First-principles data

- rhombohedral Bi2 Mg1 Zr1 in R-3m: r2SCAN density of states within about 0.2 eV of the Fermi level 0.338 states/eV per atom, mean Fermi velocity 5.302 10⁵ m/s
- rhombohedral Ca1 F4 Pb1 in R-3m: SevenNet-l3i5 (machine-learned potential) elastic constant C44 36.25 GPa, Poisson's ratio (Hill average) 0.318, longitudinal speed of sound in a polycrystal 4.374 km/s, transverse speed of sound in a polycrystal 2.257 km/s, elastic Debye temperature 298.9 K
- tetragonal Cl6 Cs2 Ga1 Na1 in P4/mmm: PET-OMat-S (machine-learned potential) formation energy -1.72 eV per atom
- molybdenum(VI) sulfide (MoS3), freestanding sheet: PBE electron affinity 5.38 eV